First-principles data

crystal & space group & system & functional & remark & result \\
\hline
monoclinic HfO2 & P21/c & Sr on Hf's site, net spin 1 μB at charge -1 and 0 μB at charge -2 & HSE06 & one charge is never the lowest (negative U); such values missed their lab check & effective mode energy in charge state -1, one-dimensional -1/-2 configuration coordinate 28 meV; reorganization energy in charge state -2, from the optimized geometry of charge state -1 1.65 eV; Huang-Rhys parameter for charge state -2, from the relaxed geometry of charge state -1 51; effective mode energy in charge state -2, one-dimensional -1/-2 configuration coordinate 29 meV; emission bandwidth at 0 K for electron capture by a center of charge -1 0.62 eV \\
InGaZnO4 & P2/m & H at an interstitial site next to an O interstitial (H_{i}–O_{i}), ordered cations, spin moment of 1 μB in the +2 charge state and 0 μB in the +1 charge state, with the +1 state in a metastable geometry & HSE06 & the pair isn't bound at some charges; one vibration describes it poorly; such values missed their lab check & effective mode energy in charge state +2, one-dimensional +2/+1 configuration coordinate 45 meV; Huang-Rhys parameter for charge state +1, from the relaxed geometry of charge state +2 32; effective mode energy in charge state +1, one-dimensional +2/+1 configuration coordinate 46 meV; emission bandwidth at 0 K for electron capture by a center of charge +2 0.44 eV \\